We ran MS2 on GaSO3H in P-1 and found that its harmonic mean of the directional hole effective masses is 2.861 m_0.
When a free-standing 2D crystal of Ga2SeS is calculated with PBEsol, the harmonic mean of the directional hole effective masses is 3.203 m_0.
We ran PBEsol on Cs4Te3Se3 in P1 (remark: doubtful) and found that its harmonic mean of the directional hole effective masses is 0.826 m_0.
When ZrPt2S6 in C2/m is calculated with r2SCAN+D3(BJ)+SOC, the harmonic mean of the directional hole effective masses is 1.431 m_0.